Ta5Fe4Co (P4/mmm); PET-OMat-S (machine-learned potential); incompressibility 207 GPa
Pd₅Li₂Sb (#139); PET-OMat-S (machine-learned potential); incompressibility 98 GPa
Rb4HgP2 (R-3m); vdW-DF-cx; incompressibility 20 GPa
Fe₂Pd₃Ni₃ (#47); EAM (force field); incompressibility 153 GPa
MoSn₄C₅ (#156); PET-OMat-S (machine-learned potential); incompressibility 132 GPa
LaCuCdAs₂ (#156); vdW-DF2; incompressibility 46 GPa
Al3CoNi (P3m1), on the lattice of Al3NiPt; PET-OMat-S (machine-learned potential); incompressibility 87 GPa
Ti5Fe (C2/m); SevenNet-l3i5 (machine-learned potential); incompressibility 118 GPa
V₂Ni₃Pd₃ (#69), at the lattice parameters of V₂Pd₃Au₃; PBEsol; incompressibility 64 GPa
AlPSSe₃ (#1); MACE-MPA-0+D3(BJ) (machine-learned potential); incompressibility 27 GPa
MgAg₂TiSe₄ (#82); HSE12s; incompressibility 48 GPa
Ba₃ZnAlSn₂ (#44); r2SCAN; incompressibility 32 GPa
MgB₂S₄ (#87); PBEsol; incompressibility 41 GPa
TiW₅Al₂ (#115); SevenNet-l3i5 (machine-learned potential); incompressibility 214 GPa
YScSe (#129), at the lattice parameters of YScTe; PBEsol; incompressibility 39 GPa
WRh₂Al (#123); LDA; incompressibility 277 GPa